## monoclinic CaK2Br4 in C2/m, (100) surface, 6.1 Å film
N12-SX results
VBM depth below vacuum: 6.64 eV

## hexagonal CuCaAs in P-62m, (10-10) surface, 11.7 Å film
DFT-r2SCAN results
VBM depth below vacuum: 2.33 eV

## orthorhombic YAsSe in Pnma, (010) surface, 3.9 Å film
DFT-PBEsol results
VBM depth below vacuum: 5.10 eV

## tetragonal AlGaSrSe4 in P4/nbm, (100) surface, 11.5 Å film
TASK results
VBM depth below vacuum: 6.43 eV

## TlFrCl3, (110) thin film, about 8 Å thick
DFT-r2SCAN results
VBM depth below vacuum: 6.75 eV

## rhombohedral PtSe2 in R-3m, 2D form, 5 layers
DFT-r2SCAN results
VBM depth below vacuum: 5.15 eV

## double perovskite CoCa2TeO6, (010) surface, 11.2 Å film
DFT-PBEsol results
VBM depth below vacuum: 5.07 eV

## orthorhombic Mg2BaS3 in Immm, (010) surface, 12.9 Å film
GAM results
VBM depth below vacuum: 4.72 eV

## triclinic RbCl3 in P-1, (100) surface, 11.0 Å film
DFT-r2SCAN results
VBM depth below vacuum: 7.16 eV

## Ba2YNbO6 in Fm-3m, (110) surface, 8.9 Å film
DFT-PBEsol results
VBM depth below vacuum: 5.36 eV

## Cs2HfCl4Br2 in C2/m, (100) surface, 6.4 Å film
DFT-PBEsol results
VBM depth below vacuum: 5.99 eV

## monoclinic InZnAgSe3 in Cm, (010) surface, 4.1 Å film
DFT-HSE06 results
VBM depth below vacuum: 6.08 eV

## monoclinic ordered WSe0.5Te1.5 in Cm, 2D form, 4 layers
r2SCAN+SOC results
remark: doubtful
VBM depth below vacuum: 3.74 eV

## orthorhombic NpI3 in Cmcm, 2D form, 1 layer
HSE06+D3(BJ) results
VBM depth below vacuum: 6.48 eV

## La2NBi in P4/nmm, (100) surface, 9.5 Å film
BEEF-vdW results
VBM depth below vacuum: 3.25 eV

## rhombohedral ScRbS2 in R-3m, (11-20) surface, 5.7 Å film
DFT-HSE06 results
VBM depth below vacuum: 4.66 eV